DFT results

Compound & Functional & Result \\
\hline
Ag$_{2}$F(10$\bar{1}$0) (P$\bar{3}$m1)/Co$_{2}$FeAl(100) (Fm$\bar{3}$m) interface & r2SCAN+rVV10 & work of separation 2.80 J/m²; shortest distance across 1.81 Å; contact potential 1.11 eV \\
Cmcm CaPtO3(011) on P63/mmc MoTe2(0001), fit 2 & r2SCAN+rVV10 & work of separation 0.637 J/m²; shortest distance across 2.61 Å; interface dipole 0.881 eV \\
AlTaO$_{4}$(010) (Pbcn)/MgF$_{2}$(100) (P4$_{2}$/mnm) interface, lattice match 2 & r2SCAN+rVV10 & work of separation 0.948 J/m²; shortest distance across 1.81 Å; interface dipole -0.667 eV \\
TbTe(100) (Fm$\bar{3}$m)/Co(111) (Fm$\bar{3}$m) interface & r2SCAN+rVV10 & work of separation 2.04 J/m²; shortest distance across 2.58 Å; contact potential -1.76 eV \\